Task: estimate the DFT-r2SCAN result for the (001) surface of MgFe2Ir4Al (space group P4/mmm).
Answer: surface energy 2.6 J/m2

Task: estimate the r2SCAN+rVV10 result for CuPdTe3 (space group No. 129).
Answer: formation energy -0.1 eV/atom

Q: What does DFT-r2SCAN give for Nb3C (space group No. 162)?
A: The formation energy is -0.3 eV/atom.

Task: estimate the DFT-r2SCAN result for Ga5RuO4 (space group No. 12).
Answer: density 7.13 g/cm³, energy above competing phases 81 meV/atom, cohesive energy 4.64 eV/atom and states at Fermi level 0.07 per eV per atom

Task: estimate the r2SCAN+U result for ScCrO4 (space group No. 141).
Answer: formation energy -2.6 eV/atom

Task: estimate the DFT-r2SCAN result for MgHf2Ta2N6H2 (space group R-3m).
Answer: formation energy -1.3 eV/atom

Task: estimate the DFT-r2SCAN result for Mg5Si (space group No. 11).
Answer: magnetic moment 0.0 μB/atom

Q: What does DFT-r2SCAN give for ordered In0.5Ga0.5RuO3 (space group No. 155)?
A: The calculated least direct gap is 0.19 eV.

Q: What does DFT-r2SCAN give for the (101) surface of ThMnCoSn2 (space group P4/nmm)?
A: The work function is 3.3 eV.

Task: estimate the r2SCAN+rVV10 result for MgTaSbO6 (space group No. 31).
Answer: calculated least direct gap 3.23 eV

Task: estimate the r2SCAN+rVV10 result for TmWO3(PO4) (space group P21).
Answer: volume 13 Å³/atom

Task: estimate the DFT-r2SCAN result for the Ba2NiIrO6(10-11) surface (space group No. 166).
Answer: ionization potential 3.7 eV

Task: estimate the r2SCAN+DMFT at 600 K with a fixed double counting, paramagnetic result for FeNi3Si2 (space group No. 26) (double counting: fixed, bands: r2scan, kelvin: 600).
Answer: paramagnet's gap by DMFT 0.0 eV, paramagnet's largest lasting local moment along one axis by DMFT 0.61 μB and largest instantaneous local moment along one axis by DMFT 1.78 μB

Q: What does DFT-r2SCAN give for Mo2CoNiPt3 (space group Imm2)?
A: The volume is 14 Å³/atom.

Task: estimate the DFT-r2SCAN result for the (112) surface of W2MnB4 (space group Immm).
Answer: work function 4.8 eV

Q: What does the learned potential PET-MAD, at its own relaxed structure and not DFT's give for yttrium(III) telluride (Y2Te3) (space group No. 167)?
A: The volume in a learned potential, at its own relaxed structure is 35.97 Å³ per atom, the formation energy in a learned potential, at its own relaxed structures is -1.684 eV per atom and the energy above rivals in a learned potential, at its own relaxed structures is 35 meV per atom.